Computed values

r²SCAN+rVV10 run on hexagonal Mg(0001)/tetragonal Ba2ZrS4(001) junction finished: minimum interfacial distance = 2.50 Å, interface dipole barrier = 1.02 eV
r²SCAN+rVV10 run on P63/mmc NbSe2(0001) on Fm-3m PbPo(111) finished: minimum interfacial distance = 3.03 Å, interface dipole barrier = 1.45 eV